First-principles data

Within BEEF-vdW, VSeS (Pm) (on the lattice of TaSeS) is found to have an average DOS within approximately ±0.4 eV of the Fermi level of 0.584 states/eV per atom, an electron spin polarization in an energy window around EF of 22.37 % and a largest atomic spin magnetic moment of 1.084 Bohr magnetons. Within DFT-PBEsol, Ti4Ir3 (No. 148) is found to have an average DOS within approximately ±0.4 eV of the Fermi level of 0.997 states/eV per atom.